First-principles data

With r2SCAN, we obtain for Bi$_{2}$NbO$_{7}$Ti (space group C2) a volume of 14 A^3/atom.
With r2SCAN, we obtain for the (10-1) surface of Cs6CdGeSb4 (space group P21/m) a γ$_{surf}$ of 0.1 J m-2.
With r2SCAN, we obtain for TiV3Mn6Fe8Si6 (space group P-3m1) a largest atomic magnetic moment of 2.87 Bohr magnetons, a magnetization of 0.22 T and an unsigned degree of spin polarisation at E$_{F}$ of 100 %.
Calculations on OSn$_{2}$ (space group Imma) with r2SCAN yield a bulk elastic modulus of 22 GPa.
Calculations on Fe2Co (space group I4/mmm) with r2SCAN yield a shear modulus of 105 GPa and a Young modulus of 268 GPa.
Calculations on ClLiMgS$_{4}$Ta$_{2}$ (space group P-6c2) with r2SCAN yield a ρ$_{calc}$ of 5.89 g/cm^3, an energy above the convex hull of competing phases of 41 meV atom⁻¹ and a cohesive energy of 5.09 eV per atom.
With perturbation theory (r2SCAN), we obtain for Si$_{2}$Te$_{3}$ (silicon sesquitelluride) (space group P1) (temperature: 900, bands: hse06, carriers: electrons, doping: 19) an ion-clamped dielectric constant passed to AMSET of 7.1.
With DD-r2SCANH, we obtain for MgTiF$_{6}$ (magnesium fluorotitanate) (space group R-3) a theoretical VBM–CBM gap of 10.6 eV.
With r2SCAN with independent particles and HSE06's gap, we obtain for ordered BaHf$_{0.25}$Ti$_{0.75}$O$_{3}$ (space group I4mm) an Abbe number of 23.9, a polarization anisotropy of the absorption onset of 0.29 eV, an electronic contribution to the relative permittivity at the independent-particle level of 4.75, a theoretical maximum solar cell efficiency for a film 500 nm thick of 0.0 % and an α(589 nm) of 0.00 per μm.
With HSE06, we obtain for BaCaLa2O2F6 (space group R3m) a theoretical minimum direct band gap of 5.87 eV.
With r2SCAN, we obtain for AuP$_{5}$S$_{4}$Y$_{10}$ (space group P4/mmm) a bulk elastic modulus of 92 GPa.
Calculations on the (100) surface of Sc4Co2Cd2In3 (space group P2/m) with r2SCAN yield an electron work function of 4.4 eV.